Simulation summary

r2SCAN+rVV10 shifted to the HSE06 gap predicts that PbS₂ (lead disulfide) [Pnnm] has a calculated onset above band gap of 0.58 eV, an onset of direct absorption at 10 per μm of 1.71 eV, a direct absorption at 589 nm of 20 per μm and an efficiency of an ideal solar cell 0.5 μm thick by direct absorption of 16.7 %.
r2SCAN+rVV10 shifted to the HSE06 gap gives BaTa2Se6 [P-31m] a calculated onset above band gap of 0.02 eV, an onset of direct absorption at 10 per μm of 1.83 eV, a direct absorption at 589 nm of 32 per μm and an efficiency of an ideal solar cell 0.5 μm thick by direct absorption of 28.1 %.